Calculated properties

Formula, Symmetry, Method, Largest lasting moment of a d shell in the paramagnet [μB], Largest instantaneous moment of a d shell [μB]
monoclinic VPt3SSe7, "Pm, #6", PBEsol+DMFT, 1.744, 2.316
C38-type MnAlGe, -, PBEsol+DMFT, 2.127, 2.695